DFT results

1. HfLi₂O₆W [R3, No. 146]: SevenNet-0 (machine-learned potential) volume 11 Å³/atom
2. ordered SnS₁.₈Se₀.₂, 2D slab, in-plane strain: +3%, biaxial: DFT (PBEsol) (remark: doubtful) electron affinity 5.4 eV